Computed values

Calculations on D022-TiGa3 (I4/mmm) with DFT (r2SCAN) yield a modulus of rigidity of 84 GPa and a Young's modulus (Y) of 203 GPa.
With r2SCAN+rVV10, we obtain for Mo2PrSi2C (P4/mmm, no. 123) a modulus of rigidity of 105 GPa and a Young's modulus (Y) of 265 GPa.
Calculations on Cu3SiTe4 (I-42m, no. 121) with r2SCAN+rVV10 yield a modulus of rigidity of 22 GPa and a Young's modulus (Y) of 59 GPa.
With DFT (r2SCAN), we obtain for alphaII-VO5P a modulus of rigidity of 43 GPa and a Young's modulus (Y) of 97 GPa.
Calculations on wurtzite ZnTe with r2SCAN+rVV10 yield a modulus of rigidity of 25 GPa and a Young's modulus (Y) of 64 GPa. In experiments on ZnTe (F-43m), the shear modulus is 23.5 GPa and the Young's modulus is 60 GPa (polycrystal, 298 K).
Calculations on La2CF (R-3m, no. 166) with DFT (r2SCAN) yield a modulus of rigidity of 43 GPa and a Young's modulus (Y) of 109 GPa.
With r2SCAN+U, we obtain for Fe2Se3O12 (P21/c, no. 14) a modulus of rigidity of 35 GPa and a Young's modulus (Y) of 87 GPa.
Calculations on Sc8As4Se3 (C2/m) with DFT (r2SCAN) yield a modulus of rigidity of 54 GPa and a Young's modulus (Y) of 132 GPa.
With r2SCAN+rVV10, we obtain for Mg3P2 (Ia-3, no. 206) a modulus of rigidity of 35 GPa and a Young's modulus (Y) of 89 GPa.
With DFT (r2SCAN), we obtain for gamma′-NiFe3N a modulus of rigidity of 55 GPa and a Young's modulus (Y) of 152 GPa.
Calculations on Co(C6H6O2N4S)2(NO3)2 (P-1, no. 2) with DFT (r2SCAN) yield a modulus of rigidity of 6 GPa and a Young's modulus (Y) of 16 GPa.
With r2SCAN+rVV10, we obtain for PbCa3Se4 (Pmmm, no. 47) a modulus of rigidity of 34 GPa and a Young's modulus (Y) of 84 GPa.